Simulation summary

Compound & Symmetry & Case & Functional & Remark & Result \\
\hline
hexagonal Al1 N1 Ti2 & P6$_{3}$/mmc, #194 & Pd incorporated on the N sublattice & r²SCAN & not checked against measurements & solution energy of Pd relative to bulk Pd and N$_{2}$ 8.10 eV \\
hexagonal titanium silicon carbide (Ti$_{3}$SiC$_{2}$) & P6$_{3}$/mmc, #194 & interstitial Mn & PBEsol on r2SCAN geometries & not checked against measurements & solution energy of Mn relative to bulk Mn 1.34 eV \\
Ni2Si & Pnma & Ru on Si's site & PBEsol on r2SCAN geometries & not checked against measurements & solution energy of Ru relative to bulk Ru and bulk Si 3.29 eV \\
an extra W atom in amorphous SiO2 & - & charge +2, Fermi level at mid-gap, mean over cells' lowest sites & r2SCAN+rVV10 on r2SCAN geometries & not checked against measurements; a learned potential made the glass & solution energy referenced to bulk W 6.80 eV; incorporation energy relative to an isolated W atom -1.55 eV \\
cubic nickel monoaluminide (NiAl) & Pm-3m, #221 & K incorporated on the Al sublattice, rich limits set by the pure elements or spontaneous vacancies, ignoring other compounds & r²SCAN & not checked against measurements & solution energy of K under Ni-rich conditions, relative to bulk K 5.06 eV; solution energy of K under Al-rich conditions, relative to bulk K 6.12 eV \\
cubic scandium trialuminide (Al$_{3}$Sc) & Pm-3m, #221 & Y incorporated on the Sc sublattice & RPBE on r2SCAN geometries & not checked against measurements & solution energy of Y relative to bulk Y and bulk Sc 0.24 eV \\
Na$_{2}$Si$_{2}$O$_{5}$ glass & - & one triplet O2 molecule, at one cell's lowest site, centred 2.37 Å from the nearest atom of the undisturbed glass, closest contact O to Na 2.58 Å & r2SCAN on r2SCAN+rVV10 geometries & not checked against measurements; a learned potential made the glass; bonds of the glass change; the search can miss sites where the gas takes an electron or reacts & incorporation energy E$_{inc}$ (free-gas reference, negative means bound) 0.10 eV \\
hexagonal niobium disilicide (NbSi$_{2}$) & P6$_{2}$22, #180 & Ti incorporated on the Nb sublattice, rich limits set by the pure elements or spontaneous vacancies, ignoring other compounds & r²SCAN & not checked against measurements & solution energy of Ti under Nb-rich conditions, relative to bulk Ti -0.03 eV; solution energy of Ti under Si-rich conditions, relative to bulk Ti -1.64 eV \\
MoSi2 & I4/mmm & Bi on Mo's site, rich limits set by the pure elements or spontaneous vacancies, ignoring other compounds & PBEsol on r2SCAN geometries & not checked against measurements; may not be converged with the cell's size & solution energy of Bi under Mo-rich conditions, relative to bulk Bi 7.77 eV; solution energy of Bi under Si-rich conditions, relative to bulk Bi 5.96 eV \\
interstitial Mo atom in densified a-SiO$_{2}$ & - & charge +1, Fermi level at mid-gap, mean over cells' lowest sites & HSE06 on r2SCAN geometries & not checked against measurements; the glass is a bond-switching model & incorporation energy relative to an isolated Mo atom -1.44 eV \\
Hf & P63/mmc & Y on Hf's site & RPBE on r2SCAN geometries & not checked against measurements & solution energy of Y relative to bulk Y 0.43 eV \\
zinc interstitial in amorphous TiB$_{2}$ & - & relaxed from the largest voids, mean over sites & RPBE on r2SCAN geometries & not checked against measurements; a learned potential made the glass; the glass settled further at some sites; an estimate, as the glass settled further at some sites & solution energy referenced to bulk Zn 0.46 eV \\
hexagonal niobium nitride (NbN) & P-6m2, #187 & Ga incorporated on the Nb sublattice, rich limits set by the pure elements or spontaneous vacancies, ignoring other compounds & r²SCAN & not checked against measurements & solution energy of Ga under Nb-rich conditions, relative to bulk Ga 4.36 eV; solution energy of Ga under N-rich conditions, relative to bulk Ga 1.70 eV \\
cubic Al1 Sc1 & Pm-3m, #221 & Bi incorporated on the Al sublattice, rich limits set by the pure elements or spontaneous vacancies, ignoring other compounds & optB86b-vdW on r2SCAN geometries & not checked against measurements & solution energy of Bi under Sc-rich conditions, relative to bulk Bi 0.03 eV; solution energy of Bi under Al-rich conditions, relative to bulk Bi 0.98 eV \\
Ta & P42/mnm & interstitial S, most stable site, S next to 7 Ta, S taken from S2 gas & PBEsol on rescaled r2SCAN geometries & not checked against measurements & solution energy E$_{sol}$ excluding zero-point energy -1.46 eV; dissolution energy with r2SCAN zero-point correction -1.41 eV \\
In_i in a-SiCN:H ([H] = 21 at.%) & - & charge +1, Fermi level at mid-gap, mean over cells' lowest sites & DD-PBE0 on r2SCAN geometries & not checked against measurements; the glass is a bond-switching model; the guest binds to a flaw of the glass in some cells; the glass settled further in some cells & incorporation energy relative to an isolated In atom -1.12 eV \\
cubic zirconium nitride (ZrN) & Fm-3m, #225 & interstitial Nb & optB86b-vdW on r2SCAN geometries & not checked against measurements & solution energy of Nb relative to bulk Nb 10.12 eV \\
WN & Pm-3m & Ga on W's site, rich limits set by the pure elements or spontaneous vacancies, ignoring other compounds & r²SCAN & not checked against measurements & solution energy of Ga under W-rich conditions, relative to bulk Ga 2.72 eV; solution energy of Ga under N-rich conditions, relative to bulk Ga 1.76 eV \\
cubic rhodium aluminide (RhAl) & Pm-3m, #221 & Pt incorporated on the Al sublattice & r²SCAN & not checked against measurements & solution energy of Pt relative to bulk Pt and bulk Al 2.36 eV \\
lanthanum interstitial in amorphous GeO$_{2}$ & - & charge 0, mean over cells' lowest sites & r²SCAN & not checked against measurements; a learned potential made the glass; charge or spin leaves the guest in some cells & solution energy referenced to bulk La -5.00 eV; incorporation energy relative to an isolated La atom -8.93 eV \\
Pd2Si & P-62m & K on Pd's site, the lowest of the inequivalent sites, rich limits set by the pure elements or spontaneous vacancies, ignoring other compounds & PBEsol on r2SCAN geometries & not checked against measurements & solution energy of K under Pd-rich conditions, relative to bulk K 2.97 eV; solution energy of K under Si-rich conditions, relative to bulk K 1.82 eV \\
TiSi2 & Cmcm & Ge on Si's site, the lowest of the inequivalent sites, rich limits set by the pure elements or spontaneous vacancies, ignoring other compounds & RPBE on r2SCAN geometries & not checked against measurements & solution energy of Ge under Ti-rich conditions, relative to bulk Ge -0.34 eV; solution energy of Ge under Si-rich conditions, relative to bulk Ge 0.35 eV \\
hexagonal Al1 C1 Ta2 & P6$_{3}$/mmc, #194 & Zr incorporated on the Ta sublattice & optB86b-vdW on r2SCAN geometries & not checked against measurements & solution energy of Zr relative to bulk Zr and bulk Ta -0.43 eV \\
hexagonal vanadium aluminum carbide (V$_{2}$AlC) & P6$_{3}$/mmc, #194 & interstitial Zn & r²SCAN & not checked against measurements & solution energy of Zn relative to bulk Zn 2.80 eV \\
Nb2N & P-31m & Be on Nb's site, rich limits set by the pure elements or spontaneous vacancies, ignoring other compounds & optB86b-vdW on r2SCAN geometries & not checked against measurements & solution energy of Be under Nb-rich conditions, relative to bulk Be 2.38 eV; solution energy of Be under N-rich conditions, relative to bulk Be 0.81 eV \\
hexagonal tungsten carbide (WC) & P-6m2, #187 & interstitial Br, most stable site, Br taken from HBr with release of H2 & r2SCAN+rVV10 on rescaled r2SCAN geometries & not checked against measurements; the small cell strains the interstitial, raising its energy & solution energy E$_{sol}$ excluding zero-point energy 11.21 eV; dissolution energy with r2SCAN zero-point correction 11.24 eV \\
hexagonal tantalum disilicide (TaSi$_{2}$) & P6$_{2}$22, #180 & La incorporated on the Si sublattice, rich limits set by the pure elements or spontaneous vacancies, ignoring other compounds & optB86b-vdW on r2SCAN geometries & not checked against measurements & solution energy of La under Ta-rich conditions, relative to bulk La 4.00 eV; solution energy of La under Si-rich conditions, relative to bulk La 4.68 eV \\
iridium interstitial in amorphous Y$_{2}$O$_{3}$ & - & charge +2, Fermi level at mid-gap, mean over cells' lowest sites & PBEsol on r2SCAN geometries & not checked against measurements; a learned potential made the glass; the glass settled further in some cells & solution energy referenced to bulk Ir 2.06 eV; incorporation energy relative to an isolated Ir atom -6.32 eV \\
cubic Al1 Os1 & Pm-3m, #221 & Fe incorporated on the Al sublattice, rich limits set by the pure elements or spontaneous vacancies, ignoring other compounds & RPBE on r2SCAN geometries & not checked against measurements & solution energy of Fe under Os-rich conditions, relative to bulk Fe 0.15 eV; solution energy of Fe under Al-rich conditions, relative to bulk Fe 0.88 eV \\
extra Ni atom in amorphous sp²-bonded BN & - & charge 0, mean over cells' lowest sites & DD-PBE0 on r2SCAN geometries & not checked against measurements; the glass is a bond-switching model; the glass settled further in some cells & incorporation energy relative to an isolated Ni atom -2.48 eV \\
hexagonal molybdenum phosphide (MoP) & P-6m2, #187 & vanadium incorporated on the Mo sublattice & RPBE on r2SCAN geometries & not checked against measurements & solution energy of V relative to bulk V and bulk Mo -0.33 eV \\
Mo2C & Pbcn & Sn on Mo's site, rich limits set by the pure elements or spontaneous vacancies, ignoring other compounds & PBEsol on r2SCAN geometries & not checked against measurements & solution energy of Sn under Mo-rich conditions, relative to bulk Sn 3.10 eV; solution energy of Sn under C-rich conditions, relative to bulk Sn 2.79 eV \\